{"compound": "cleavage of SiH4* into SiH3* + H* on a tetragonal MoSi2(112) slab terminated by Si and pre-covered by 1.8 C6H6 per nm²", "system": "1.65 nm² cell", "method": "harmonic transition-state theory on r²SCAN+rVV10//rev-vdW-DF2", "remark": "the same calculation in rev-vdW-DF2 missed its lab check on clean surfaces' barriers", "log10 kf(200 °C) in s⁻¹": 6.8, "log10 kf(300 °C) in s⁻¹": 7.6, "log10 kf(400 °C) in s⁻¹": 8.1, "decadic logarithm of the reactive sticking coefficient at 300 °C in the absence of blocking by the layer": -3.9}
{"compound": "RuCl4* + AlCl2* -> AlCl3* + RuCl3* on Al/Ru-terminated RuAl (110)", "method": "harmonic transition-state theory on r²SCAN+rVV10//rev-vdW-DF2", "remark": "the same calculation in rev-vdW-DF2 missed its lab check on barriers; the energy of spin polarization is rev-vdW-DF2's; close to its periodic image, so may depend on the cell's size; the saddle is only one stage's, and another may be higher; DFT didn't follow the whole path; the slab's lower magnetic state isn't used", "log10 of the forward rate constant in s⁻¹ at 200 °C, per site at unit coverages": 4.4, "log10 of the forward rate constant in s⁻¹ at 300 °C, per site at unit coverages": 6.0, "log10 of the forward rate constant in s⁻¹ at 400 °C, per site at unit coverages": 7.1, "log10(k_rev/s⁻¹) at 300 °C, per site at unit coverages": 7.7}
{"compound": "the reaction CH3OH* → CH3O* + H* on Ru(0001) precovered with 11.8 F per nm²", "system": "1.02 nm² cell", "method": "harmonic transition-state theory on optB88-vdW//rev-vdW-DF2", "remark": "the same calculation in rev-vdW-DF2 missed its lab check on clean surfaces' barriers; the barrier may be too high, as the path starts above the reactants' lowest state", "log10 kf(200 °C) in s⁻¹": -6.7, "log10 kf(300 °C) in s⁻¹": -3.1, "log10 kf(400 °C) in s⁻¹": -0.5, "log10(k_rev/s⁻¹) at 300 °C, per site at unit coverages": 5.1, "decadic logarithm of the reactive sticking coefficient at 300 °C in the absence of blocking by the layer": -7.7}
{"compound": "*CH3NCH → *CH3NC + *H on Mo5Si3(110) (Si-terminated)", "method": "harmonic transition-state theory on rev-vdW-DF2", "remark": "this method missed its lab check on barriers; the barrier may be too low, as DFT didn't follow the whole path; a much lower path may exist", "log10 kf(200 °C) in s⁻¹": 2.8, "log10 kf(300 °C) in s⁻¹": 4.9, "log10 kf(400 °C) in s⁻¹": 6.4, "log10(k_rev/s⁻¹) at 300 °C, per site at unit coverages": 5.9}
{"compound": "splitting of SiH2OC(CH3)(CHC(CH3)(O))* on Rh(100) into co-product adsorbates acetylacetonate (acac*) and SiH2*", "system": "acac: acetylacetonate", "method": "harmonic transition-state theory on RPBE//rev-vdW-DF2", "remark": "the saddle is mainly another motion than the bond's breaking; a reactant or product has no intact minimum; further bonds break past the saddle", "log10 kf(200 °C) in s⁻¹": 11.9, "log10 kf(300 °C) in s⁻¹": 12.0, "log10 kf(400 °C) in s⁻¹": 12.1}
{"compound": "reaction hfac* → CF3C(O)CC(CF3)O* + H* on Al/Cu-terminated η2-CuAl(001) (axes b < c < a)", "system": "hfac: hexafluoroacetylacetonate", "method": "harmonic transition-state theory on RPBE//rev-vdW-DF2", "remark": "a much lower path may exist", "log10 kf(200 °C) in s⁻¹": -2.4, "log10 kf(300 °C) in s⁻¹": 0.5, "log10 kf(400 °C) in s⁻¹": 2.5, "log10(k_rev/s⁻¹) at 300 °C, per site at unit coverages": 3.7}
{"compound": "reaction Cu(hfac)(vtms)* → Cu(CF3C(O)CC(CF3)O)(vtms)* + H* on Al-terminated θ-CuAl2(001) precovered with 1.6 hfac per nm²", "system": "1.83 nm² cell, hfac: hexafluoroacetylacetonate, vtms: vinyltrimethylsilane, SiC5H12", "method": "harmonic transition-state theory on rev-vdW-DF2", "remark": "this method missed its lab check on clean surfaces' barriers; the surface itself rearranges; the layer rearranges into a higher form than its reference, and a lower one may exist; may be too fast, as any rise to the separated fragments isn't counted", "log10 kf(200 °C) in s⁻¹": -10.5, "log10 kf(300 °C) in s⁻¹": -6.4, "log10 kf(400 °C) in s⁻¹": -3.5, "decadic logarithm of the reactive sticking coefficient at 300 °C in the absence of blocking by the layer": -5.1}
{"compound": "the reaction Ir(Me-amd)(CO)2* → Ir(CO)2* + Me-amd* on Ir(111) precovered with 1.9 Me-amd per nm²", "system": "1.61 nm² cell, Me-amd: N,N'-dimethylacetamidinate", "method": "harmonic transition-state theory on r²SCAN+rVV10//rev-vdW-DF2", "remark": "the same calculation in rev-vdW-DF2 missed its lab check on clean surfaces' barriers; DFT didn't follow the whole path; may be too fast, as any rise to the separated fragments isn't counted", "log10 kf(200 °C) in s⁻¹": 10.3, "log10 kf(300 °C) in s⁻¹": 11.0, "log10 kf(400 °C) in s⁻¹": 11.5, "decadic logarithm of the reactive sticking coefficient at 300 °C in the absence of blocking by the layer": 0.0}
{"compound": "reaction Mo((CH3)3CN)2(N(CH3)2)2* → Mo((CH3)3CN)(N(CH3)2)2* + (CH3)3CN* on Mo(321) precovered with 16.2 B per nm²", "system": "1.67 nm² cell", "method": "harmonic transition-state theory on rev-vdW-DF2", "remark": "this method missed its lab check on clean surfaces' barriers; an adsorbed state may be short-lived; the barrier may be far too high, as the path may not begin at the reactant's lowest pose; the surface itself rearranges; only an estimate, as no saddle converged; may be too fast, as any rise to the separated fragments isn't counted", "log10 kf(200 °C) in s⁻¹": 4.3, "log10 kf(300 °C) in s⁻¹": 5.7, "log10 kf(400 °C) in s⁻¹": 6.7}
{"compound": "SiCl2I(ads) → SiCl2(ads) + I(ads) on CoSi2(110) with mixed Co/Si termination", "method": "harmonic transition-state theory on rev-vdW-DF2", "remark": "this method missed its lab check on barriers", "log10 kf(200 °C) in s⁻¹": 12.1, "log10 kf(300 °C) in s⁻¹": 12.2, "log10 kf(400 °C) in s⁻¹": 12.2, "log10(k_rev/s⁻¹) at 300 °C, per site at unit coverages": 11.6}
{"compound": "reaction Al(EtCp)Cl2* → AlCl2* + (EtCp)* on Al-terminated NiAl(100)", "method": "harmonic transition-state theory on rev-vdW-DF2", "remark": "this method missed its lab check on barriers; an adsorbate's ring lies on the surface, and has nearly left its metal", "log10 kf(200 °C) in s⁻¹": 12.3, "log10 kf(300 °C) in s⁻¹": 12.4, "log10 kf(400 °C) in s⁻¹": 12.4}
{"compound": "SiHI(ads) → SiI(ads) + H(ads) on Ti5Si3(0001) with mixed Si/Ti termination", "method": "harmonic transition-state theory on optB88-vdW//rev-vdW-DF2", "remark": "the same calculation in rev-vdW-DF2 missed its lab check on barriers; the program warned about an electronic state", "log10 kf(200 °C) in s⁻¹": 3.9, "log10 kf(300 °C) in s⁻¹": 5.6, "log10 kf(400 °C) in s⁻¹": 6.8, "log10(k_rev/s⁻¹) at 300 °C, per site at unit coverages": 0.6}